Q: What does r2SCAN+rVV10 give for PbFCl-type CaHBr?
A: The mean valence-band hole mass parallel to the layers is 2.73 m₀.

Q: What does r2SCAN+rVV10 give for orthorhombic InSI [Pmmn, #59]?
A: The mean valence-band hole mass parallel to the layers is 0.45 m₀.